First-principles data

Crystal  Space group  Method  Result
Mg2NiZn3  No. 166  HSE06  density of states within about 0.2 eV of the Fermi energy 0.235 states/eV per atom
CdSc4C2S  P-6m2  GGA-PBEsol  density of states within about 0.2 eV of the Fermi energy 0.619 states/eV per atom; Hill-averaged shear modulus G_H 39.65 GPa; E_Hill 104.2 GPa; C11 200.3 GPa; C12 61.64 GPa; C13 39.90 GPa